## As on Ga's site near the interface of pseudomorphic In0.5Ga0.5As on InP(001), 8.1 Å into the In0.5Ga0.5As from interface 1, at a site bonded to 4 As
HSE06 results
remark: one site in one model; this method missed its lab check
one third of the trace of the 75As hyperfine tensor A, atom with the most spin, charge state +1: 235.3 MHz